First-principles data

We ran LDA on tetragonal Ag1 Au3 Cu2 [P4/mmm] (remark: doubtful: it relaxed to a cell whose proportions differ from the given one's by over 8%) and found that its heat of formation is -0.05 eV/atom.